## perovskite compound GdScO3, (001) film, -3% epitaxial strain, P21/m structure
r2SCAN+rVV10 results
remark: not checked against measurements
strain energy relative to the unstrained cell: 113.7 meV per formula unit
mean of the two in-plane principal stresses (tension taken as positive): -9.9 GPa

## Ruddlesden-Popper phase Sr5Ti4O13, (001) film at -2% biaxial strain, space group Ccce
r2SCAN+rVV10 results
remark: not checked against measurements
strain energy relative to the unstrained cell: 226.5 meV per formula unit
mean of the two in-plane principal stresses (tension taken as positive): -6.8 GPa

## TiO2 crystallized in the anatase phase, pseudomorphic (100) layer, biaxial strain ε∥ = +1%, Imma
LDA results
remark: not checked against measurements
strain energy relative to the unstrained cell: 6.6 meV per formula unit
mean of the two in-plane principal stresses (tension taken as positive): 3.0 GPa

## perovskite compound SrTiO3, (111)-oriented film, in-plane lattice parameters fixed to those of SrIrO3, space group Cc (No. 9)
r2SCAN+rVV10 results
remark: not checked against measurements
strain energy relative to the unstrained cell: 10.5 meV per formula unit
mean of the two in-plane principal stresses (tension taken as positive): 3.1 GPa
biaxial misfit strain (+ tensile, − compressive): 0.94 %